Computed values

Within B3LYP-D4/C-PCM, the aqueous cleavage of the B-O bond of B(OH)2-OSi(OH)3 (a cluster model of borosilicate glass) by water (helped by F⁻) (explicit solvation by 3 further H2O, 1 mol dm⁻³ etchant, by an associative mechanism) (remark: this method missed its lab check) is found to have a Gibbs energy rise at 25 °C (between the two points that set ωB97M-V's barrier) of 41.4 kJ/mol.